| Crystal | Case | Theory | Remark | Segregation energy at the most favorable segregation site, referenced to the lowest-energy bulk Cu site (negative means segregation is favorable) [eV] |
|---|---|---|---|---|
| Ti at the Σ17 (410)[001] symmetric tilt grain boundary in fcc Cu | areal solute density 1.26 atoms/nm² | PBEsol | the same calculation in r2SCAN missed its lab check | -0.81 |